monoclinic RuCaSiO$_5$ in C2/c, no. 15 by DFT-r2SCAN => density 4.47 g/cm³, cohesive energy 5.87 eV/atom
Na2PdCl6 in P21/c by r2SCAN+rVV10 => formation energy -1.3 eV per atom
smithsonite (ZnCO3) in R-3c by PBE0 => theoretical least direct gap 7.58 eV, density 4.41 g/cm³, energy above competing phases -93 meV/atom [experiment: density = 4.43 g/cm³ (calcite type)]
tetragonal Gd$_5$NaS$_8$ in I-4, no. 82 by DFT-PBE => net magnetic moment 0.5 μB per atom
BaMg(CO3)2 in R-3m by DFT-r2SCAN => shear modulus 37 GPa, Young's modulus 96 GPa
orthorhombic Pt$_2$PdNiO$_6$ in Cmmm, no. 65 by DFT-r2SCAN => formation energy -0.7 eV per atom
rhombohedral cesium hexafluorobismuthate in R-3, no. 148 by DFT-r2SCAN => density 5.06 g/cm³, energy above competing phases -128 meV/atom, cohesive energy 3.44 eV/atom
monoclinic ReBe$_3$ZnN$_5$ in Cc, no. 9 by DFT-r2SCAN => net magnetic moment 0.0 μB per atom
ferrous metasilicate bridgmanite by DFT-r2SCAN => largest atomic moment 3.41 μB, magnetisation 0.00 T, lead of parallel spins over the best other order -30 meV per magnetic atom
6H-strontium manganite by r2SCAN+U => formation energy -2.5 eV per atom
monoclinic ScLiAs$_2$O$_7$ in C2, no. 5 by DFT-r2SCAN => volume 12 Å³ per atom
Lu2Sc3O7 in C2/m by DFT-PBE => formation energy -3.4 eV per atom